First-principles data

the dissociation of adsorbed HCOOH into adsorbed HCOO and H on N(CH3)2-precovered Mo(110) (4.5 N(CH3)2 per nm²) (1.12 nm² cell) was studied in harmonic transition-state theory on r2SCAN+rVV10//rev-vdW-DF2 (remark: the same calculation in rev-vdW-DF2 missed its lab check on clean surfaces' barriers; the layer rearranges into a higher form than its reference, and a lower one may exist; an adsorbed state may be short-lived; the barrier may be too high, as the path starts above the reactants' lowest state), where its log10 of the backward rate constant in s⁻¹ (300 °C, per site at unit coverages) equals -2.6.
hydrogen loss from adsorbed CH3CH2I (CH3CH2I* → CH2CH2I* + H*) on the Ru(0001) slab carrying 1.9 preadsorbed C5H4Me groups per nm² (1.59 nm² cell) was studied in harmonic transition-state theory on optB88-vdW//rev-vdW-DF2 (remark: the same calculation in rev-vdW-DF2 missed its lab check on clean surfaces' barriers; an adsorbed state may be short-lived; the saddle is mainly another motion than the bond's breaking; further bonds break past the saddle), where its log10 of the backward rate constant in s⁻¹ (300 °C, per site at unit coverages) equals 13.1.
Within harmonic transition-state theory on r2SCAN+rVV10//rev-vdW-DF2, the reaction CO* → C* + O* on Al/Co-terminated CoAl(110) precovered with 6.6 O per nm² (0.91 nm² cell) (remark: the same calculation in rev-vdW-DF2 missed its lab check on clean surfaces' barriers; the energy of spin polarization is rev-vdW-DF2's; the slab's lower magnetic state isn't used) is found to have a log10 of the backward rate constant in s⁻¹ (300 °C, per site at unit coverages) of -2.3.
the reaction SiH2Cl2* → SiH2Cl* + Cl* on Co/Si-terminated CoSi(100) precovered with 0.6 iPr-dad per nm² (1.56 nm² cell, iPr-dad: 1,4-diisopropyl-1,4-diazabutadiene) was studied in harmonic transition-state theory on optB88-vdW//rev-vdW-DF2 (remark: the same calculation in rev-vdW-DF2 missed its lab check on clean surfaces' barriers; the barrier may be far too high, as the path may not begin at the reactant's lowest pose), where its log10 of the backward rate constant in s⁻¹ (300 °C, per site at unit coverages) equals 7.0 and its log10 of the reaction probability per collision from the gas (300 °C, if the layer doesn't block it) equals 0.0.
the reaction CO* → C* + O* on Ru/Si-terminated CsCl-type RuSi(110) precovered with 14.4 Si per nm² (0.97 nm² cell) was studied in harmonic transition-state theory on RPBE//rev-vdW-DF2 (remark: the surface itself rearranges), where its log10 of the backward rate constant in s⁻¹ (300 °C, per site at unit coverages) equals -11.6 and its log10 of the reaction probability per collision from the gas (300 °C) equals -13.6.
Within harmonic transition-state theory on rev-vdW-DF2, Cl elimination from adsorbed SiH2Cl2 to adsorbed SiH2Cl on Si-terminated PtSi(011) (lattice axes b < a < c) carrying 5.1 F/nm² (1.58 nm² cell) (remark: this method missed its lab check on clean surfaces' barriers; the surface itself rearranges; the layer rearranges into a higher form than its reference, and a lower one may exist) is found to have a log10 of the backward rate constant in s⁻¹ (300 °C, per site at unit coverages) of 4.5.
the reaction Ir(MeCp)* + O* → Ir(cyclo[C(CH2)CHCHCHCH])* + OH* on Ir(100) was studied in harmonic transition-state theory on rev-vdW-DF2 (remark: this method missed its lab check on barriers; an adsorbate's ring lies on the surface, and has nearly left its metal), where its log10 of the backward rate constant in s⁻¹ (300 °C, per site at unit coverages) equals 0.7.
Within harmonic transition-state theory on optB88-vdW//rev-vdW-DF2, the reaction Hf(NH3)CpCl* → Hf(NH3)(Cp)* + Cl* on Hf/N-terminated HfN(100) (remark: the same calculation in rev-vdW-DF2 missed its lab check on barriers; a lower minimum than the products' lies just after the saddle) is found to have a log10 of the backward rate constant in s⁻¹ (300 °C, per site at unit coverages) of 10.1.
Si2H6* → SiH3SiH2* + H* on Rh(211) at an hfac precoverage of 1.7 nm⁻² (1.78 nm² cell, hfac: hexafluoroacetylacetonate) was studied in harmonic transition-state theory on RPBE//rev-vdW-DF2 (remark: the layer rearranges into a higher form than its reference, and a lower one may exist; an adsorbate has partly split; an adsorbed state may be short-lived; the layer has a lower arrangement that the search missed; the search may have missed a lower arrangement of the layer; the saddle is mainly another motion than the bond's breaking), where its log10 of the backward rate constant in s⁻¹ (300 °C, per site at unit coverages) equals -13.9.
Within harmonic transition-state theory on optB88-vdW//rev-vdW-DF2, the reaction SiCl3OC(CH3)(CHC(CH3)(O))* → acac* + SiCl3* on Sc/Si-terminated ScSi(010) (axes c < a < b) (acac: acetylacetonate) (remark: the same calculation in rev-vdW-DF2 missed its lab check on barriers; the path may rise further; it probably has a faster way to split; only an estimate, as no saddle converged) is found to have a log10 of the backward rate constant in s⁻¹ (300 °C, per site at unit coverages) of -4.6 and a log10 of the reaction probability per collision from the gas (300 °C) of 0.0.
Within harmonic transition-state theory on rev-vdW-DF2, the dissociation of adsorbed Ta(CH3)3(NH2)Cl2 to adsorbed Ta(CH3)3Cl2 and NH2 on N-terminated ε-TaN(10-11) (remark: this method missed its lab check on barriers; the barrier may be too low, as DFT didn't follow the whole path) is found to have a log10 of the backward rate constant in s⁻¹ (300 °C, per site at unit coverages) of -3.4.
Within harmonic transition-state theory on rev-vdW-DF2, the Si3H8* → SiH3SiHSiH3* + H* step on Si-terminated CoSi2(111) at a CO precoverage of 3.6 nm⁻² (1.12 nm² cell) (remark: this method missed its lab check on clean surfaces' barriers; an adsorbed state may be short-lived) is found to have a log10 of the backward rate constant in s⁻¹ (300 °C, per site at unit coverages) of 3.5.
SiH3CH3* dissociating to SiH2CH3* + H* on Ni/Si-terminated NiSi(111) at 1.3 iPr-amd/nm² (1.54 nm² cell, iPr-amd: N,N'-diisopropylacetamidinate) was studied in harmonic transition-state theory on optB88-vdW//rev-vdW-DF2 (remark: the same calculation in rev-vdW-DF2 missed its lab check on clean surfaces' barriers; only an estimate, as no saddle converged), where its log10 of the backward rate constant in s⁻¹ (300 °C, per site at unit coverages) equals 2.2 and its log10 of the reaction probability per collision from the gas (300 °C, if the layer doesn't block it) equals -1.9.
the reaction Al(CH3)2Cl* → Al(CH3)2* + Cl* on Al/Ni-terminated NiAl(110) precovered with 22.4 Ni per nm² (0.94 nm² cell) was studied in harmonic transition-state theory on optB88-vdW//rev-vdW-DF2 (remark: the same calculation in rev-vdW-DF2 missed its lab check on clean surfaces' barriers; an adsorbed state may be short-lived; the surface itself rearranges; the layer rearranges into a lower form than its reference; the layer rearranges into a higher form than its reference, and a lower one may exist), where its log10 of the backward rate constant in s⁻¹ (300 °C, per site at unit coverages) equals 8.8.
Within harmonic transition-state theory on RPBE//rev-vdW-DF2, the reaction Cu(P(CH3)3)(Cp)* → Cu(cyclo[CCHCHCHCH])(P(CH3)3)* + H* on Al/Cu-terminated θ-CuAl2(101) is found to have a log10 of the backward rate constant in s⁻¹ (300 °C, per site at unit coverages) of 1.1 and a log10 of the reaction probability per collision from the gas (300 °C) of -11.7.
Within harmonic transition-state theory on RPBE//rev-vdW-DF2, Cl loss from SiCl2* to give SiCl* and Cl* on the Si-terminated (110) facet of Mo3Si already carrying 14.8 F adatoms per nm² (1.35 nm² cell) (remark: the surface itself rearranges; the layer rearranges into a higher form than its reference, and a lower one may exist; the layer has a lower arrangement that the search missed; the barrier may be too high, as the path starts above the reactants' lowest state; counts from the reactant's rearranged layer; the top may be too high, as its layer is in a higher form than the reactant's; may include a further rebuilding of the surface; only an estimate, as no saddle converged) is found to have a log10 of the backward rate constant in s⁻¹ (300 °C, per site at unit coverages) of -0.4.
the reaction IrF* → Ir* + F* on Si-terminated IrSi(011) (axes b < a < c) precovered with 5.1 F per nm² (1.57 nm² cell) was studied in harmonic transition-state theory on optB88-vdW//rev-vdW-DF2 (remark: the same calculation in rev-vdW-DF2 missed its lab check on clean surfaces' barriers; the surface itself rearranges; the layer rearranges into a higher form than its reference, and a lower one may exist; an adsorbed state may be short-lived), where its log10 of the backward rate constant in s⁻¹ (300 °C, per site at unit coverages) equals 8.6.
the reaction CO2* → CO* + O* on Si-terminated tetragonal MoSi2(112) precovered with 9.7 CO per nm² (1.24 nm² cell) was studied in harmonic transition-state theory on optB88-vdW//rev-vdW-DF2 (remark: the same calculation in rev-vdW-DF2 missed its lab check on clean surfaces' barriers; the surface itself rearranges; the layer rearranges into a lower form than its reference; an adsorbed state may be short-lived; the layer has a lower arrangement that the search missed; the layer rearranges into a higher form than its reference, and a lower one may exist; may include a further rebuilding of the surface; the products may have a lower form, or attract; may be too fast, as any rise to the separated fragments isn't counted), where its log10 of the backward rate constant in s⁻¹ (300 °C, per site at unit coverages) equals 13.1.
Within harmonic transition-state theory on r2SCAN+rVV10//rev-vdW-DF2, the dissociation of adsorbed SiH3Cl into adsorbed SiH3 and Cl on the Si-terminated C54-TiSi2(111) surface precovered with 3.7 N(CH3)2/nm² (1.36 nm² cell) (remark: the same calculation in rev-vdW-DF2 missed its lab check on clean surfaces' barriers; the layer rearranges into a higher form than its reference, and a lower one may exist) is found to have a log10 of the backward rate constant in s⁻¹ (300 °C, per site at unit coverages) of 3.9 and a log10 of the reaction probability per collision from the gas (300 °C, if the layer doesn't block it) of -8.3.
the decomposition of adsorbed Al(CH3)3 to adsorbed Al(CH3)2 and CH3 over Al/Ir-terminated IrAl(110) with 15.6 preadsorbed iridium atoms per square nanometer (1.02 nm² cell) was studied in harmonic transition-state theory on rev-vdW-DF2 (remark: this method missed its lab check on clean surfaces' barriers; an adsorbed state may be short-lived; no saddle, as the path falls straight to the products; may be too fast, as any rise to the separated fragments isn't counted; a reactant or product has no intact minimum), where its log10 of the backward rate constant in s⁻¹ (300 °C, per site at unit coverages) equals 9.7.
SiH4* → SiH3* + H* on the Ni-terminated (100) surface of δ-Ni2Si (b < a < c setting) with 2.9 CH2CHCH2/nm² preadsorbed (1.05 nm² cell) was studied in harmonic transition-state theory on optB88-vdW//rev-vdW-DF2 (remark: the same calculation in rev-vdW-DF2 missed its lab check on clean surfaces' barriers; the layer rearranges into a higher form than its reference, and a lower one may exist; no saddle was found on the path), where its log10 of the backward rate constant in s⁻¹ (300 °C, per site at unit coverages) equals 12.1 and its log10 of the reaction probability per collision from the gas (300 °C, if the layer doesn't block it) equals 0.0.
Within harmonic transition-state theory on optB88-vdW//rev-vdW-DF2, the reaction Zn(C2H5)2Cl* → Zn(C2H5)2* + Cl* on W(110) (remark: the same calculation in rev-vdW-DF2 missed its lab check on barriers; no saddle, as the path falls straight to the products) is found to have a log10 of the backward rate constant in s⁻¹ (300 °C, per site at unit coverages) of 0.2.
the reaction Si3H8* → SiH3SiHSiH3* + H* on Si-terminated NiSi2(111) precovered with 15.6 Ni per nm² (1.15 nm² cell) was studied in harmonic transition-state theory on optB88-vdW//rev-vdW-DF2 (remark: the same calculation in rev-vdW-DF2 missed its lab check on clean surfaces' barriers; the surface itself rearranges; an adsorbate has partly split; an adsorbed state may be short-lived; the barrier may be far too high, as the path may not begin at the reactant's lowest pose), where its log10 of the backward rate constant in s⁻¹ (300 °C, per site at unit coverages) equals 13.1.
the reaction ZrF4* + H* → ZrF3* + HF* on Al-terminated D023-ZrAl3(110) was studied in harmonic transition-state theory on RPBE//rev-vdW-DF2, where its log10 of the backward rate constant in s⁻¹ (300 °C, per site at unit coverages) equals 7.9.
the reaction Rh(acac)3* → Rh(CH3C(O)CC(CH3)O)(acac)2* + H* on Al/Rh-terminated RhAl(110) (acac: acetylacetonate) was studied in harmonic transition-state theory on r2SCAN+rVV10//rev-vdW-DF2 (remark: the same calculation in rev-vdW-DF2 missed its lab check on barriers; the surface itself rearranges; close to its periodic image, so may depend on the cell's size; the barrier may be far too high, as the path may not begin at the reactant's lowest pose), where its log10 of the backward rate constant in s⁻¹ (300 °C, per site at unit coverages) equals -13.7.